AuLa₄Ru (001) (C2/c), 12.2 Å thick film | vdW-DF2 | density of electronic states g(E) within roughly 0.2 eV on either side of the Fermi level 1.165 states/eV per atom
ordered ZrTa₀.₅Nb₀.₅Te₄ (P-3m1), Bi_Te center (site 1 of 4), site fraction 1/24 | r²SCAN+D3(BJ) | density of electronic states g(E) within roughly 0.4 eV on either side of the Fermi level 0.474 states/eV per atom